| formula | case | functional | remark | NQCC C_Q for ¹⁷O [MHz] | asymmetry parameter of the nuclear quadrupole interaction |
|---|---|---|---|---|---|
| a-InGaZnO4 (low density, 5.24 g/cc) | O atom (bonded to 2 In and 1 Zn; 2.01 Å from the defect) at an O vacancy holding one H (charge +1; as H on metal; the missing O was bonded to 2 In, 1 Ga and 1 Zn; nearest metals Ga at 1.8 Å, Zn at 2.0 Å, In at 2.5 Å, In at 3.1 Å and In at 3.7 Å) | DFT (r2SCAN) | such values missed their lab check; a learned potential made the glass | 5.21 | 0.35 |